Computed values

When ZnBeSi$_2$N$_4$ (No. 82) is calculated with r2SCAN+rVV10, the {001} Wulff area fraction is 0.0 %. We ran r²SCAN on Sc$_4$ZrN$_4$ (No. 87) and found that its {001} Wulff area fraction is 32.5 %. When Cu$_2$HgAlS$_4$ (No. 121) is calculated with r2SCAN+rVV10, the {001} Wulff area fraction is 9.7 %. When YZn$_3$Ga (No. 107) is calculated with r2SCAN+rVV10, the {001} Wulff area fraction is 2.7 %. We ran r2SCAN+rVV10 on ScPt$_8$ (No. 139) and found that its {001} Wulff area fraction is 2.5 %. When CdSnBi$_2$ (No. 122) is calculated with r2SCAN+rVV10 (remark: with most of the surface rearranged), the {001} Wulff area fraction is 0.0 %. When LaCoSb$_2$ (No. 129) is calculated with r2SCAN+rVV10, the {001} Wulff area fraction is 4.2 %. When V$_2$O(AsO$_4$) (No. 12) is calculated with r²SCAN, the {001} Wulff area fraction is 7.3 %.